compound & space group & system & theory & remark & result & experimental value \\
\hline
CaAl2Si2-type BaMg$_{2}$As$_{2}$ & - & - & r2SCAN & - & V/N 27.0 Å^3/atom & - \\
magnesium selenate & No. 63 & - & HSE06 & - & V/N 12.3 Å^3/atom & - \\
YAgTe2 & P3m1 & - & r²SCAN+rVV10 & - & net magnetization 0.00 μB per atom & - \\
La4InTe3 & I4/mmm & - & r²SCAN+rVV10 & - & V/N 34.2 Å^3/atom & - \\
zinc indium aluminum oxide ZnInAlO$_{4}$ & No. 160 & (10-11) face & r2SCAN & may be polar & surface energy 1.19 J/m² & - \\
zirconium boride Zr$_{2}$B & No. 166 & - & r2SCAN & - & G-modulus 65 GPa; Young's modulus 166 GPa & - \\
magnesium indium selenide Mg$_{5}$In$_{2}$Se$_{8}$ & No. 164 & - & r2SCAN & - & ion-clamped dielectric constant (r²SCAN) 6.10 & - \\
ScOsB2 & Pnma & (101) surface & r2SCAN & - & surface energy 2.35 J/m² & - \\
CuAu II & - & - & r2SCAN & - & E$_{f}$ -0.05 eV per atom & CuAu (CuAu I, P4/mmm): formation enthalpy -17.9 kJ/mol, or -0.0929 eV/atom (298 K) \\
GdSiBr & P-3m1 & - & r²SCAN+rVV10 & - & V/N 24.9 Å^3/atom & - \\
barium indium hydride Ba$_{9}$In$_{4}$H & No. 87 & - & r²SCAN+rVV10 & - & V/N 40.9 Å^3/atom & - \\
ordered Mg$_{0.5}$Cd$_{0.5}$Te$_{0.75}$Se$_{0.25}$ & No. 8 & - & the study of doping limits (r²SCAN+rVV10, against HSE06's band edges) & - & p-type Fermi-level pinning energy above the valence-band maximum -0.04 eV; CBM energy minus n-type Fermi-level pinning energy -0.03 eV & - \\
silver zinc gallium selenide AgZnGaSe$_{3}$ & No. 8 & (001) face & r²SCAN+rVV10 & - & surface energy 0.55 J/m² & - \\
BiAlTeO$_{6}$ & No. 149 & - & DD-RSH-CAM with spin-orbit coupling & - & computed E$_{gap}$ 4.16 eV & - \\
CuAl2-type iron digermanide & - & - & PBEsol & - & incompressibility 149 GPa & - \\
titanium copper nitride Ti$_{2}$CuN & No. 194 & (10-10) face & r2SCAN & - & E$_{vac}$ − E$_{F}$ 3.93 eV & - \\